Simulation summary

1. SrLaBiZrO6 (R3): WC (remark: doubtful: it includes the strain energy of another functional's geometry) formation energy per atom -2.81 eV atom⁻¹
2. ordered Sn0.75Ge0.25SSe (P222): LDA formation energy per atom -0.26 eV atom⁻¹
3. KSrBr3 (R-3): r²SCAN formation energy per atom -2.35 eV atom⁻¹
4. ordered In0.25Al0.375Ga0.375P0.75Sb0.25 (Cm): PET-OMAD-S (machine-learned potential) formation energy per atom -0.27 eV atom⁻¹
5. V2RhC (P63/mmc): HSE (remark: doubtful: it includes the strain energy of another functional's geometry) formation energy per atom -0.62 eV atom⁻¹
6. SnPtS2Te2 (Pm): r2SCAN+rVV10 (remark: doubtful: it includes the strain energy of another functional's geometry) formation energy per atom -0.35 eV atom⁻¹
7. ordered ScSbSe1.5Te1.5 (Cm): LDA (remark: doubtful: it includes the strain energy of another functional's geometry) formation energy per atom -0.77 eV atom⁻¹
8. TlAsTe2 (R3m): HSE formation energy per atom -0.11 eV atom⁻¹
9. ZrSc2Pt3Zn3 (Amm2): PET-OMAD-S (machine-learned potential) formation energy per atom -0.88 eV atom⁻¹
10. ScInO3 (R-3): AM05 formation energy per atom -2.48 eV atom⁻¹
11. Pt8Ag (P-31m): LDA (remark: doubtful: it includes the strain energy of another functional's geometry) formation energy per atom 0.03 eV atom⁻¹
12. FeSi-type chromium monogermanide: GGA-PBEsol formation energy per atom -0.05 eV atom⁻¹
13. MgPd3Au3 (P63/m): r2SCAN+D3(BJ)-ATM formation energy per atom -0.33 eV atom⁻¹
14. Zr3O (P6322): BEEF-vdW (remark: doubtful: it includes the strain energy of another functional's geometry) formation energy per atom -1.39 eV atom⁻¹
15. In6As5Sb (P-4m2): GGA-PBEsol formation energy per atom -0.16 eV atom⁻¹
16. RbNaTeBr6 (P312): r²SCAN (remark: doubtful: it includes the strain energy of another functional's geometry) formation energy per atom -1.20 eV atom⁻¹
17. Ti2CoIn (C2/m): r2SCAN+rVV10 formation energy per atom -0.27 eV atom⁻¹
18. InBNP (Cm): OFR2 (remark: doubtful: it includes the strain energy of another functional's geometry) formation energy per atom 0.06 eV atom⁻¹
19. Ta10Ge7 (P-31m): LDA (remark: doubtful: it includes the strain energy of another functional's geometry) formation energy per atom -0.36 eV atom⁻¹
20. ScAl3Ge2Se2 (I4/mmm): GGA-PBEsol formation energy per atom -0.40 eV atom⁻¹
21. Hf2MoGe2 (P4/mbm): SCAN (remark: doubtful: it includes the strain energy of another functional's geometry) formation energy per atom -0.70 eV atom⁻¹
22. Nb4AlSiC2 (P-6m2): MS1 (remark: doubtful: it includes the strain energy of another functional's geometry) formation energy per atom -0.53 eV atom⁻¹
23. strontium metatantalate (SrTa2O6) (C2/m): GGA-PBEsol formation energy per atom -3.04 eV atom⁻¹
24. Pb3SeSTe (C2/c): HSE formation energy per atom -0.51 eV atom⁻¹